DFT results

| Crystal | Space group | Theory | Hole mass (in the ab plane) [m_e] | Hole mass (along c) [m_e] |
|---|---|---|---|---|
| Ca₃HgBr₈ | R-3m, No. 166 | r²SCAN+rVV10 | 2.3 | 1.5 |